Calculated properties

Formula, System, Method, Remark, Result
Si dangling bond (backed by two O and one Si) with B in place of the Si near the interface of SiO2 on Si(110), "in the amorphous SiO₂, 1.4 Å away from interface 1", DFT-HSE06, one site in one model; not checked against measurements, passivation reaction energy (negative if exothermic) exchanging atoms with α-rhombohedral B and Si (Fermi level at mid-gap of Si) -1.01 eV
a Si dangling bond (backed by three O) with B in place of the Si near the interface of SiO2 on the polar faces of 4H-SiC, "4.6 Å into the amorphous SiO2 from interface 1, the Si face, (0001), of 4H-SiC against SiO2", DFT-HSE06, one site in one model; not checked against measurements, passivation reaction energy (negative if exothermic) exchanging atoms with α-rhombohedral B and Si (Fermi level at mid-gap of 4H-SiC) -0.99 eV